First-principles data

With HSE, we obtain for interstitial Cu near the interface of amorphous HfO2 on amorphous InGaZn4O7 (1.7 Å into the amorphous InGaZn4O7 from interface 2, bonded to 4 O at charge +3, bonded to 3 O + 2 Zn at charge +1) (remark: one site in one model; the defect moves or rebonds away from this site; its depth differs with its charge; this method missed its lab check) an isotropic 63Cu hyperfine splitting constant of the atom bearing the most spin density, in the +2 charge state of -114.6 MHz.